hydroxyl-covered wurtzite-type ZnO(0001) bearing 5.6 bridge-bonded OH groups per square nanometer, C atom (in C4H10Al; bonded to 2 H, C and Al; C-C 1.54 Å, C-Al 1.97 Å) of reacted AlEt3 (split into C4H10Al (on O) and C2H5 (on Zn)), coverage 0.92 per nm² / HSE06 ΔSCF on r2SCAN+rVV10 geometries (remark: not checked against measurements; the slab has an unscreened polarization field; other products may be lower) / C 1s binding energy shift relative to C bonded to 2 H, C and Al in gas-phase triethylaluminum -2.70 eV
monoclinic gallium sesquioxide, Li-Cl pair (Li_Ga–Cl_O), charge -1, on the Ga site with 4 O at 1.84 to 1.87 Å and the O site with 3 Ga at 1.84 to 1.94 Å, atom: Li with 3 O at 1.81 to 1.85 Å and 1 Cl at 2.28 Å, part of the defect / r2SCAN meta-GGA / QTAIM atomic charge of Li in the ground state 0.84 e
In₃AlAs₄ (space group P4̄3m, cubic), Ca-on-In substitution, an ordered alloy, in the growth that favours it most, with chemical potentials relative to the elements of -2.58 eV for Ca and -0.67 eV for In / r2SCAN+rVV10 with HSE06 band edges (remark: not checked against measurements) / formation energy in the 0 charge state with the Fermi level at the valence band maximum 2.04 eV / formation energy in the -1 charge state with the Fermi level at the valence band maximum 2.17 eV / defect formation energy at mid-gap 1.65 eV
polar orthorhombic (Pca21) ZrO2 with Ba on 3.12% of the cation sites and Nb on 6.25% of the cation sites, stress-free, one quasi-random Zr29Nb2BaO64 cell, uniform polarization reversal through the tetragonal structure / r2SCAN meta-GGA (remark: not checked against measurements) / ferroelectric switching barrier 34.7 meV per formula unit / total energy change on polarization reversal with the dopant configuration frozen -6.8 meV per formula unit / c-axis spontaneous polarization, half the polarization change on switching 50.8 μC/cm2
amorphous gallium zinc oxide with an atomic Ga:Zn ratio of 1:5, Zn atom (bonded to 4 O; to 5 O without the defect; 2.02 Å from the defect) at an O vacancy (charge +2; the missing O was bonded to 1 Ga and 2 Zn; nearest metals Zn at 2.0 Å, Zn at 2.7 Å, Ga at 2.7 Å, Zn at 2.8 Å and Zn at 3.0 Å) / r2SCAN meta-GGA (remark: not checked against measurements; a learned potential made the glass; includes a lasting rearrangement of the glass; without the cell's charged background, about 0.2 eV higher per unit of positive charge; with the core hole its sign may differ) / Zn 1s binding energy shift in the initial-state approximation, relative to the Zn mean in the pristine film 0.48 eV / Zn 1s binding energy shift in the initial-state approximation, relative to the same atom without the defect 0.65 eV
Zn₂SnO₄ (dizinc stannate) (space group P4₁22, tetragonal), Zr-on-Zn substitution, on the 4a site with 6 O neighbours at a mean 2.13 Å / r2SCAN with HSE06 band edges + a hydrogenic model with r2SCAN's band mass (remark: less sure for a partly filled d or f shell; the host's gap may be too narrow) / charge-state transition level (+/2+) referenced to the VBM 3.16 eV / charge-state transition level (+/2+) under the CBM 0.11 eV / charge-state transition level (0/+) referenced to the VBM 3.24 eV / charge-state transition level (0/+) under the CBM 0.03 eV
elementary step HfNF₃* → HfNF₂* + F* at the Hf/N-terminated (100) surface of HfN / r2SCAN+rVV10//rev-vdW-DF2 (remark: the same calculation in rev-vdW-DF2 missed its lab check) / activation energy from the adsorbed reactant 1.36 eV
α-cristobalite SiO₂(101) surface with 4.9 single silanol groups per nm², band of the C-C stretch of CH3 bonded to C (mixed with the antisymmetric N-C stretch of CH2 bonded to C and N; rock of CH3 bonded to C; one mode per cell) at the reacting site after the step O-SiMe3* + SiH2(NEt2)2 → O-SiH2(NEt2)* + SiMe3(NEt2) (earlier: SiMe3(NMe2) binds at O-H and loses NMe2 as HNMe2), 1.6 nm² cell / rev-vdW-DF2 (remark: such values missed their lab check in r2SCAN+rVV10; the product may have lower forms) / harmonic normal-mode frequency 1047 cm^-1
antipolar orthorhombic Pbca ZrO₂ with cation fractions of 3.12% barium and 3.12% tungsten, stress-free, one quasi-random Zr30BaWO64 cell / r2SCAN+rVV10 / unit-cell volume per cation site 33.99 Å3
Al(Me-amd)I2 adsorbed on Al/Cu-terminated η2-CuAl(001) (axes b < c < a), Me-amd: N,N'-dimethylacetamidinate / rev-vdW-DF2 / r_max(C–N), adsorbate-internal bonds 1.54 Å / d_C–C of the adsorbed species 1.52 Å / d_Al–I of the adsorbed species 2.87 Å
amorphous phase of In-Ga-Zn-O with 2:3:1 cation stoichiometry, O atom (neighbours In at 2.02 Å (which has 4 O), In at 2.08 Å (6 O), In at 2.18 Å (6 O)), defect-free, quenched sample 4, 1 eV broadening, energy scale calibrated to ZnO's measured peak / r2SCAN with half a core hole (remark: not checked against measurements; a learned potential made the glass) / oxygen K-edge photoabsorption cross section at peak 1 of 4 1.12 Mb / cross section at the 2nd of 4 maxima in the O K-edge NEXAFS 0.87 Mb / σ_abs at the 3rd of 4 O K-edge peaks 0.66 Mb / O K-edge absorption cross section at the 4th of 4 peaks 0.55 Mb
gaseous Si(allyl)Cl3, name: (allyl)trichlorosilane / binary-encounter-Bethe (BEB) theory on G0W0 levels//ωB97X-D3(BJ) (remark: not checked against measurements) / position of the maximum in the electron ionisation cross-section 70 eV
[Fe(C₂H₃O₂)(OH)(H₂O)₄](aq), octahedral, quintet, ligand bound by 1 carboxyl O; ligand, in any protonation state: acetate / ωB97M-V/SMD//B3LYP-D4 with no outer waters / orbital energy of the HOMO -8.081 eV / E(LUMO) (may correspond to a diffuse state) 0.573 eV / continuum solvation free energy ΔG_solv -167.1 kJ mol⁻¹ / magnitude of the dipole moment 9.03 D
adjacent substitutional niobium (on the molybdenum site) and phosphorus (on the sulfur site) in free-standing monolayer 2H-MoS₂ / HSE06 hybrid DFT (remark: a lower bound, as the guest's own compounds aren't counted; not checked against measurements) / formation energy when neutral (Mo-rich, with Nb from bcc Nb and P from black P) 0.33 eV / formation energy when neutral (S-rich, with Nb from bcc Nb and P from black P) -1.13 eV
monoclinic zirconium(IV) oxide, Sc-on-Zr substitution, charge 0, spin 1/2, about C1 symmetry, nucleus: O with 3 Zr at 2.05 to 2.21 Å, 2.7 Å from the atom with the most spin / HSE06 hybrid DFT (remark: a lower, rearranged state exists) / integrated p spin density inside the atomic PAW sphere 0.051 electrons
WC (space group P-6m2), Br trapped at a vacancy of C, Br next to 6 W and 8 C, including the vacancy's formation, Br taken from Br2 gas, removed C referred to the pure element / r2SCAN+rVV10 on rescaled r2SCAN geometries (remark: not checked against measurements) / heat of solution without zero-point correction 5.63 eV / ZPE-corrected solution energy (ZPE from r2SCAN) 5.68 eV
CaF2 (space group Fm-3m), Na on Ca's site next to O on F's site, charge +2 / r2SCAN meta-GGA (remark: HSE06 may give another structure) / F Bader charge averaged over 2 atoms located 2.0 Å from the center of the defect -0.49 e / Q_F (Bader, single atom at r = 2.2 Å from the defect centre) -0.19 e / Q_F (Bader, single atom at r = 2.4 Å from the defect centre) -0.85 e / F Bader charge averaged over 2 atoms located 3.0 Å from the center of the defect -0.85 e / Ca Bader charge averaged over 2 atoms located 3.3 Å from the center of the defect 1.68 e / F Bader charge averaged over 2 atoms located 3.4 Å from the center of the defect -0.84 e
Rh (elemental rhodium) (space group Fm3̄m, cubic), cleavage through a sheet of Ti on Rh sites in the (111) plane, 4.0 Ti per nm² or 1 per 4 primitive cells of the plane, neutral cell, cut between atomic planes 2.19 Å apart / r2SCAN meta-GGA (remark: r2SCAN probably overstates the clean faces' magnetism) / maximum local magnetic moment at a rigid opening of 2.2 Å 0.50 Bohr magnetons / largest magnetic moment on any atom after complete rigid separation 0.49 Bohr magnetons
amorphous indium zinc oxide with an atomic In:Zn ratio of 1:1, In atom (with a share of the trapped electrons; neighbours O at 2.19, 2.23, 2.25, 2.36 and 2.62 Å; nearest metal Zn at 2.95 Å; 1.92 Å from the defect) at an O vacancy (charge 0; the missing O was bonded to 1 In and 3 Zn; nearest metals In at 1.9 Å, Zn at 2.0 Å, Zn at 2.3 Å, Zn at 2.4 Å and In at 2.9 Å) / r2SCAN meta-GGA (remark: such values missed their lab check, which had only other elements; a learned potential made the glass; it may ionize in a larger cell) / nuclear quadrupole interaction constant C_Q(¹¹⁵In) -100 MHz / quadrupolar asymmetry parameter ηQ 0.80
the reaction Ir(hfac)(CO)2* → Ir(CF3C(O)CC(CF3)O)(CO)2* + H* on Ir(211) precovered with 2.2 Si per nm², 1.82 nm² cell, hfac: hexafluoroacetylacetonate / rev-vdW-DF2 / transition-state C–H bond length for the bond being broken 1.50 Å / imaginary frequency of the transition state (magnitude, rigid slab) 875 cm^-1 / Q_ads^TS (Bader, net) -1.24 e / change in forward activation energy on including zero-point energy -0.18 eV
TiSi₂ (titanium disilicide) (space group Fddd, orthorhombic), randomly placed Ru atoms on Ti sites, 11.9 per 100 lattice sites, or 36% of the Ti sites / DFT (PBEsol) / g(EF), electronic density of states per atom at the Fermi level 0.34 states/(eV atom)
GaAs(110) (clean surface), F atom (bonded to Ga of the surface; one of 2 alike) of reacted SF6 (split into F3S (with no bond to the surface) and 3 × F (on Ga)), coverage 0.74 per nm² / HSE06 ΔSCF on r2SCAN+rVV10 geometries (remark: its lab check passed, but had no case like this; other products may be lower) / F 1s core ionization energy (relative to the vacuum level of the surface with no adsorbate, calibrated using one experimental peak) 689.35 eV
tungsten (110) surface with half a monolayer of oxygen adsorbed in three-fold hollows in a (2×1) pattern, reaction MeOH → OMe* + H* (dissociative adsorption), 1.13 nm² cell / r2SCAN+rVV10 (remark: this method missed its lab check on barriers) / energy barrier measured from the adsorbed state 0.40 eV / TS energy vs. separated reactants -0.54 eV / reverse barrier 0.18 eV
the Wulff shape of rutile (P42/mnm) GeO2, with water at a chemical potential of -1.5 eV from a free molecule's energy at 0 K, built from the faces (001), (100), (101), (110) / r2SCAN+rVV10 (remark: not checked against measurements) / fraction of the total facet area that is (110) 44 % / fraction of the total facet area that is (101) 37 % / fraction of the total facet area that is (100) 17 % / fraction of the total facet area that is (001) 2 %